Computed values

polar orthorhombic Hf0.5Zr0.5O2 whose cation sites are 6.25% Gd and 3.12% Ge, with 1.56% of the O sites vacant to compensate, fully relaxed, one Zr15Hf14Gd2GeO63 special quasirandom structure (SQS), single-domain, x_1 along the long axis and x_3 along P, with P referenced to fluorite by GGA-PBEsol (remark: not checked against measurements; functionals disagree widely) => e33 -1.19 C m⁻²